DFT results

The band of the bend of OH bonded to Hf and Zr (mixed with the Hf-O stretch of OH bonded to Hf and Zr; the lower in wavenumber of 2 such; one mode per cell) at the reacting site after the step Hf-O-H* + ZrCl4 → Hf-O-ZrCl3* + HCl (earlier: HfCl4 binds at O-H and loses Cl as HCl, then H2O replaces the grafted group's Cl with OH, releasing HCl (three times)) on Q³ α-cristobalite SiO2(101) surface (4.9 SiOH nm⁻²) (1.6 nm² supercell) was studied in DFT-PBEsol (remark: not checked against measurements; the product may have lower forms), where its IIR per cell (E ⊥ surface) equals 86 km/mol.
Within r²SCAN+rVV10, a supported Rh_4 cluster on bare GaN(10-10) (adsorbed without reacting with the surface) (remark: this method missed its lab check; a larger cell may hold a lower, longer shape) is found to have an energy of the heaped or upright form less the flat-lying form of 0.20 eV.
Within HSE06 + Boltzmann transport with a constant mean free path, TaCoSi (Pnma) (geometry optimized at the r²SCAN level, axis convention b < a < c) (remark: not checked against measurements) is found to have a transverse orbital magnetoresistance Δρ/ρ at Bλ = 100 T nm (averaged over three axes) of 1.7 %, a transverse orbital magnetoresistance Δρ/ρ at Bλ = 1000 T nm (averaged over three axes) of 57 %, an orbital contribution to the longitudinal magnetoresistance at Bλ = 100 T nm, averaged over x, y and z of 0.52 % and an orbital contribution to the longitudinal magnetoresistance at Bλ = 1000 T nm, averaged over x, y and z of 14 %.
A N interstitial defect in Ni3Si (Pm-3m) (at 1 bar N2, assuming no compound formation) was studied in PBEsol on rescaled r²SCAN geometries (remark: not checked against measurements), where its base-10 logarithm of the solid solubility of nitrogen at 100 °C in atoms per matrix atom equals -27.9, its base-10 logarithm of the solid solubility of nitrogen at 400 °C in atoms per matrix atom equals -17.9 and its base-10 logarithm of the solid solubility of nitrogen at 800 °C in atoms per matrix atom equals -13.2.
Within r²SCAN+rVV10, Tb-doped polar orthorhombic ZrO2 (Pca2₁) with Tb on 6.25% of cation sites and charge-compensating vacancies on 1.56% of O sites (σ = 0, single SQS configuration, Zr30Tb2O63) (remark: not checked against measurements) is found to have a direction-averaged optical permittivity of 4.98.
The band of the Si-C stretch of CH3 bonded to Si (mixed with the wag of SiH2 bonded to C and Si; one mode per cell) at the reacting site after the step SiH3CH3(g) → SiH2CH3* + H* (at two bonded surface atoms (bare Si and bare Si)) on Si(110) surface with all other sites capped by H (1.3 nm² supercell) was studied in rev-vdW-DF2 (remark: not checked against measurements; the product may have lower forms), where its IIR per cell (E ⊥ surface) equals 24 km/mol.
Within PBEsol ΔSCF on r²SCAN+rVV10 geometries, a Si atom (in C4H11NSi; bonded to 2 H and N, and to N of the surface) of the adsorbed product of the step N-SiH2(NEt2)* + H → N-SiH2(NEtCHMe)* + H2 (earlier: SiH2(NEt2)2 binds at N-H and loses NEt2 as HNEt2) on β-Si3N4(0001) surface with 6.0 NH2 and 6.0 NH groups per nm² (surface coverage 0.67 nm⁻²) (remark: its lab check passed, but had no case like this; the product may have lower forms) is found to have a BE(Si 2p3/2) relative to E_vac of the surface prior to adsorption (single-line experimental calibration) of 105.06 eV and a ΔBE(Si 2p3/2) vs. the substrate peak of 0.51 eV.
the gas-phase dissociation 1,3-C4H6 → C2H3 + C2H3 (parent molecule: 1,3-butadiene) was studied in r²SCAN-D4//ωB97X-D3(BJ) (remark: not checked against measurements), where its 0 K bond dissociation energy equals 4.62 eV.